Task: estimate the rSCAN result for RbCl (rubidium chloride) in #221 (biaxially strained by -1.2% in the (110) plane).
Answer: E_strained − E_unstrained 1.651 meV per atom and mean in-plane stress σ∥ (positive = tensile) -0.535 GPa